Simulation summary

LAK predicts that FeLiI4 (No. 10) (no spin) (remark: doubtful: it includes the strain energy of another functional's geometry) has an energy difference E − E(FM start) of 1789 meV per Fe atom.

rMS-RPBEl predicts that PtPd3Fe4 (I4/mmm) (spins alternating (001) planes) (remark: doubtful: it includes the strain energy of another functional's geometry) has an energy difference E − E(FM start) of 47.29 meV per Fe atom.